First-principles data

Zn2SnO4 (P4122), La on Sn's site by HSE06 => nearest-neighbor La-O distance (charge state +1) 2.25 angstrom, La dopant offset from the lattice site at q = +1 0.41 angstrom, nearest-neighbor La-O distance (charge state 0) 2.23 angstrom, La dopant offset from the lattice site at q = 0 0.31 angstrom, nearest-neighbor La-O distance (charge state -1) 2.26 angstrom, La dopant offset from the lattice site at q = -1 0.27 angstrom